Compound; Space group; Functional; Remark; Result
Cu2Hg2Sc2TeS5; P1; PET-OMAD-S (machine-learned potential); -; bulk modulus B 61 GPa
Au7Pt; Fm-3m; LDA+SOC; -; electronic DOS in a window of about ±0.2 eV centered on the Fermi energy 0.341 states/eV per atom
Y2RuZn2; I4/mmm; AM05; doubtful; electronic DOS in a window of about ±0.2 eV centered on the Fermi energy 0.384 states/eV per atom
Cu3Au-type Ni3Sn; -; PBEsol; -; bulk modulus B 189 GPa